amorphous InGaZnO4 with a low mass density of 4.75 g cm⁻³, O atom (bonded to 2 In and 2 Zn; 2.77 Å from the defect) at an O vacancy holding one H (charge -1; as H on metal; the missing O was bonded to 2 In, 1 Ga and 1 Zn; nearest metals Zn at 2.1 Å, Ga at 2.2 Å, In at 2.6 Å, Ga at 3.2 Å and In at 3.2 Å); r2SCAN meta-GGA (remark: such values missed their lab check; a learned potential made the glass; it may ionize in a larger cell; metals trap two of the electrons, and in HSE06 such forms are almost never as stable as charge +1; includes a lasting rearrangement of the glass; the sign means little, as η is near 1); ¹⁷O NMR quadrupolar coupling parameter C_Q: 3.92 MHz; electric field gradient asymmetry parameter: 0.92